SrLaPt (No. 59) / r²SCAN+rVV10 / shear modulus G: 14 GPa / Young's modulus: 36 GPa